Formula, Symmetry, Method, m_e* [m0]
LaTeF, "P-6m2, no. 187", r2SCAN, 0.34
Hg2GeO4, Fddd, r2SCAN, 0.42
Fe2Zn2OTe3, "P-4m2, no. 115", r2SCAN, 1.70
SbOBr, "C2/m, no. 12", r2SCAN+rVV10, 0.45